{"formula": "wurtzite CoO(0001) with 5.7 bridging OH per nm² (a model of native cobalt oxide)", "case": "H2O adsorbed on a full inhibitor layer of ethanol (bound by EtOH + OH* → C2H5O* + H2O; 5.7 per nm²), 1.40 nm² supercell", "xc": "transition-state theory on rev-vdW-DF2//r²SCAN+rVV10", "remark": "r2SCAN+rVV10 missed its lab check on layers' densities and losses; includes a rearrangement of the surface; the reference surface relaxed to a lower form; this method nearly closes the oxide's gap", "Arrhenius activation energy of molecular desorption at 250 °C [eV]": 0.67, "log10 of the rate coefficient for molecular desorption in s⁻¹ at 150 °C": 9.5, "log10 of the rate coefficient for molecular desorption in s⁻¹ at 250 °C": 11.1, "log10 of the rate coefficient for molecular desorption in s⁻¹ at 350 °C": 12.1, "log10 of the rate coefficient for molecular desorption in s⁻¹ at 450 °C": 12.8}